| Compound | System | Functional | Remark | log10 of the equilibrium fractional coverage of the molecular (non-dissociated) precursor state at 250 °C, ignoring its reactions |
|---|---|---|---|---|
| amorphous SiO2 with 4.1 OH per nm² | (1,3-cyclohexadiene)(p-cymene)ruthenium adsorbed on a full inhibitor layer of (dimethylamino)trimethylsilane (bound by SiMe3(NMe2) + H* → SiC3H9* + C2H7N; 2.8 per nm²), 1.45 nm² cell, gas at 10 Pa | transition-state theory on optB88-vdW//r2SCAN+rVV10 | not checked against measurements; one patch of a glass that a learned potential made; the slab has a lower form; with estimated vibrations | -6.4 |